{"compound": "In2SeS", "system": "sheet", "method": "BLYP", "remark": "doubtful", "E_vac − E_CBM [eV]": 4.92}
{"compound": "Bi2Te3", "system": "freestanding sheet", "method": "GGA-PBEsol", "E_vac − E_CBM [eV]": 4.44}
{"compound": "W2Se3Te", "system": "sheet, +0.8% biaxial strain in its plane", "method": "RPBE", "remark": "doubtful", "E_vac − E_CBM [eV]": 3.32}
{"compound": "WSeTe", "system": "freestanding sheet", "method": "GGA-PBE", "E_vac − E_CBM [eV]": 3.66}
{"compound": "MgCdCl4", "system": "sheet, +2% uniaxial strain in its plane, at right angles to a shortest lattice vector", "method": "r²SCAN", "E_vac − E_CBM [eV]": 3.25}
{"compound": "WTe2", "system": "sheet, +0.8% biaxial strain in its plane", "method": "LAK", "E_vac − E_CBM [eV]": 3.73}
{"compound": "Mo2SeTe3", "system": "sheet", "method": "HSE", "remark": "doubtful", "E_vac − E_CBM [eV]": 3.40}
{"compound": "GaN", "system": "freestanding sheet", "method": "GGA-PBE", "E_vac − E_CBM [eV]": 3.13}
{"compound": "ordered In0.75Ga0.25S", "system": "freestanding sheet", "method": "GGA-PBEsol", "remark": "doubtful", "E_vac − E_CBM [eV]": 4.52}
{"compound": "CuNiO4", "system": "freestanding sheet, in-plane εxx = εyy = +2%", "method": "r²SCAN", "E_vac − E_CBM [eV]": 7.94}
{"compound": "In6Se5S", "system": "freestanding sheet, uniaxial ε = +2% along the shortest lattice translation", "method": "r2SCAN+D3(BJ)", "E_vac − E_CBM [eV]": 4.34}
{"compound": "ScSbSeTe2", "system": "sheet", "method": "HSEsol", "remark": "doubtful", "E_vac − E_CBM [eV]": 5.04}
{"compound": "SnSe2", "system": "freestanding sheet, uniaxial strain εyy = +1.2%, y in-plane and ⊥ shortest lattice vector", "method": "r²SCAN", "E_vac − E_CBM [eV]": 5.37}
{"compound": "GaSe", "system": "sheet", "method": "HSE06@PBE", "E_vac − E_CBM [eV]": 3.24}
{"compound": "PbSnS2", "system": "freestanding sheet", "method": "GGA-PBE", "remark": "doubtful", "E_vac − E_CBM [eV]": 3.31}
{"compound": "TiSnS4", "system": "freestanding sheet, in-plane εxx = εyy = +3%", "method": "r²SCAN", "E_vac − E_CBM [eV]": 6.39}
{"compound": "InGaS2", "system": "sheet", "method": "r²SCAN", "remark": "doubtful", "E_vac − E_CBM [eV]": 4.08}
{"compound": "ordered Mo0.25W0.75S0.5Se1.5", "system": "freestanding sheet, in-plane εxx = εyy = -1%", "method": "r2SCAN+rVV10", "remark": "doubtful", "E_vac − E_CBM [eV]": 3.91}
{"compound": "FeCl3", "system": "freestanding sheet", "method": "GGA-PBE", "remark": "not the ground state", "E_vac − E_CBM [eV]": 6.78}
{"compound": "BiSbTe3", "system": "freestanding sheet", "method": "optB86b-vdW", "E_vac − E_CBM [eV]": 4.49}
{"compound": "SnSSe", "system": "sheet", "method": "PBEsol+SOC", "remark": "doubtful", "E_vac − E_CBM [eV]": 5.43}
{"compound": "MoO2Br2", "system": "freestanding sheet, in-plane εxx = εyy = +0.5%", "method": "GGA-PBE", "E_vac − E_CBM [eV]": 5.48}
{"compound": "GeBi2Te4", "system": "freestanding sheet, in-plane εxx = εyy = -0.8%", "method": "GGA-PBEsol", "remark": "doubtful", "E_vac − E_CBM [eV]": 4.67}
{"compound": "W2MoS6", "system": "freestanding sheet", "method": "GGA-PBE", "E_vac − E_CBM [eV]": 3.88}